Q: What does DFT-LDA give for VMo3S7Se (Cm) (-3% uniaxial strain along [001])?
A: The density of states within about 0.4 eV of the Fermi energy is 0.331 states/eV per atom.

Task: estimate the PET-OMat-S (machine-learned potential) result for Nb4MnRu (Pmmn).
Answer: G$_{VRH}$ 70.70 GPa, Young's modulus (Voigt–Reuss–Hill average) 189.9 GPa, Poisson's ratio (Voigt–Reuss–Hill average) 0.343, polycrystalline longitudinal sound velocity 5.755 km s⁻¹, S-wave velocity of the polycrystalline material 2.813 km s⁻¹ and Debye temperature Θ$_{D}$ from the average sound velocity 370.7 K

Task: estimate the PET-OMat-S (machine-learned potential) result for Mg4In3Ge (P4/mmm).
Answer: lowest zone-center optical phonon frequency (negative if imaginary) 24.48 cm⁻¹

Q: What does r2SCAN meta-GGA give for Mo4Cr3WMn4Mg4 (P-43m) (remark: doubtful)?
A: The density of states within about 0.4 eV of the Fermi energy is 0.722 states/eV per atom, the spin polarisation in the vicinity of the Fermi level is -1.36 % and the highest spin magnetic moment among all atomic sites is 3.549 Bohr magnetons.

Task: estimate the PET-OMAD-S (machine-learned potential) result for rhombohedral Ge$_{2}$Si$_{3}$Sn$_{2}$ (R3m).
Answer: formation energy from the elements 0.10 eV atom⁻¹

Task: estimate the DFT (PBEsol) result for monoclinic Pb$_{4}$S$_{6}$SeSn$_{3}$ (Cm) (P = 1 GPa).
Answer: longest Sn bond length in the first coordination shell 2.967 angstrom and relative volume variation -1.729 %

Task: estimate the PET-OMAD-S (machine-learned potential) result for monoclinic F$_{2}$NbO$_{8}$Sn$_{2}$V (Cm).
Answer: cell volume per atom 16.0 Å³/atom

Task: estimate the HSE06 hybrid DFT result for tetragonal BGeLiS$_{4}$ (I$\bar{4}$) (100% unlike-species pairs, I$\bar{4}$ ordering).
Answer: calculated E$_{gap}$ 3.72 eV